r2SCAN+rVV10 with HSE06 band edges run on trigonal CaMg2Sb2(0001)/monoclinic Al2Ge2O7(100) heterojunction finished: valence offset (film less substrate) = 3.84 eV, conduction offset (film less substrate) = -0.642 eV
r2SCAN+rVV10 with HSE06 band edges run on cubic potassium magnesium fluoride (100)/cubic germanium(110) heterojunction, lattice match 3 finished: valence offset (film less substrate) = -4.91 eV, conduction offset (film less substrate) = 4.22 eV
r2SCAN+rVV10 with HSE06 band edges run on F-43m ScPtSb(110) on F-43m InAs(110) finished: valence offset (film less substrate) = 1.23 eV, conduction offset (film less substrate) = 1.72 eV
r2SCAN+rVV10 with HSE06 band edges run on cubic cadmium selenide (100)/tetragonal germanium dioxide (100) heterojunction, lattice match 2 finished: valence offset (film less substrate) = 3.53 eV, conduction offset (film less substrate) = 1.17 eV